First-principles data

CaLaGe2 (Amm2) by r2SCAN => plasma frequency 2.75 eV, RMS Fermi velocity 3.35 ×10⁵ m/s, ρ_0λ product 23.7 ×10⁻¹⁶ Ω m², smallest intraband plasma frequency 2.07 eV, maximum plasma frequency 3.67 eV, ρ_0λ along the best axis 14.8 ×10⁻¹⁶ Ω m²
AuPd₂Sb (Fm3̄m) by r2SCAN => 400–700 nm absorption cross section per volume of a sphere in water in the small-particle limit 18 μm²/μm³, 700–1350 nm absorption cross section per volume of a sphere in water in the small-particle limit 7.3 μm²/μm³